Computed values

Compound, Space group, System, Method, Computed band gap [eV]
BaPbSn2F8, "C2/m, #12", "sheet, 1-layer slab", rev-vdW-DF2, 4.30